Calculated properties

Task: estimate the r2SCAN, of the electrons alone, at long wavelengths result for dilithium hydrogen phosphate (Li2HPO4) (Pnma).
Answer: refractive index 1.525 and birefringence 0.051

Q: What does r2SCAN, of the electrons alone give for VAuCu2Se4 (P-42m)?
A: The refractive index is 2.856 and the birefringence is 0.062.

Task: estimate the r2SCAN, of the electrons alone, at long wavelengths result for LuTiNbO6 (R3).
Answer: refractive index 2.096 and birefringence 0.240

Task: estimate the r2SCAN, of the electrons alone, at long wavelengths result for Li5NBr2 (Immm).
Answer: refractive index 1.857 and birefringence 0.027

Q: What does r2SCAN, of the electrons alone, at long wavelengths give for AlTlCs2F6 (Fm-3m)?
A: The refractive index is 1.575 and the birefringence is 0.000.

Task: estimate the r2SCAN, of the electrons alone, at long wavelengths result for WGaCs3O6 (P2/m).
Answer: refractive index 1.669 and birefringence 0.032

Task: estimate the r2SCAN, of the electrons alone, at long wavelengths result for Ba2As2O7 (C2).
Answer: refractive index 1.687 and birefringence 0.050

Task: estimate the r2SCAN, of the electrons alone result for OsTeS (Pmn2_1).
Answer: refractive index 3.953 and birefringence 0.259

Q: What does r2SCAN, of the electrons alone, at long wavelengths give for ZrLuF7 (P2_1)?
A: The refractive index is 1.506 and the birefringence is 0.012.

Q: What does r2SCAN, of the electrons alone, at long wavelengths give for ZrLi2Rb2Te4 (Ibam)?
A: The refractive index is 2.140 and the birefringence is 0.138.

Q: What does r2SCAN, of the electrons alone, at long wavelengths give for Li3In3Mo2O12 (R3)?
A: The refractive index is 2.250 and the birefringence is 0.033.

Task: estimate the r2SCAN, of the electrons alone, at long wavelengths result for Nb2LiNaO6 (Pc).
Answer: refractive index 2.187 and birefringence 0.088